## monoclinic RbEu(SeO4)2 [C2/m]
r²SCAN results
net magnetization: 0.50 μB/atom

## monoclinic AgGaTe3 [C2/c]
r2SCAN + SOC results
spin splitting ΔE_VB: 0.00 meV
valence-band spin-splitting constant: 0.00 eV Å
SOC-induced conduction-band spin splitting: 0.00 meV
conduction band spin splitting parameter α_c: 0.00 eV Å

## triclinic C18H18N4O4 [P-1]
r2SCAN+rVV10 results
occupation n_2p per N atom: 2.7
occupied N 2p band center relative to the valence band maximum: -4.48 eV

## monoclinic Cs5O2 [C2/c]
HSE results
calculated E_g: 0.00 eV

## trigonal BaBiNbO6 [P-31c]
HSE results
calculated direct gap E_g^dir: 2.90 eV
calculated fundamental gap including spin–orbit effects: 2.87 eV
calculated lowest direct energy gap with spin–orbit effects: 2.90 eV

## AgSbSe2 [C2/c]
r²SCAN results
nearest-neighbour Sb–Se distance: 2.62 Å
nearest-neighbour Ag–Se distance: 2.83 Å

## monoclinic C16H20N2O [C2]
r2SCAN+rVV10 results
ΔH_f: -0.13 eV per atom

## SrCuPuS4 [P21/m]
r²SCAN results
average volume per atom: 21.3 Å³ per atom

## monoclinic CaIrInSn [C2/m]
r²SCAN results
occupation n_5s per Sn atom: 1.5
DOS-weighted average of E − E_F over occupied Sn 5s states: -7.74 eV
occupation n_5p per Sn atom: 2.9
DOS-weighted average of E − E_F over occupied Sn 5p states: -3.29 eV

## trigonal Zr2CoCuGe2 [P3m1]
r²SCAN results
nearest-neighbour Cu–Ge distance: 2.44 Å
nearest-neighbour Co–Ge distance: 2.45 Å
nearest-neighbour Zr–Co distance: 2.58 Å
nearest-neighbour Zr–Cu distance: 2.69 Å

## monoclinic PuO2(SeO3) [P21/m]
r2SCAN+rVV10 results
ΔH_f: -1.96 eV per atom

## tetragonal EuMn4Al8 [I4/mmm]
r²SCAN results
magnetic polarization J: 0.26 T
spin polarization at the Fermi level: -49 %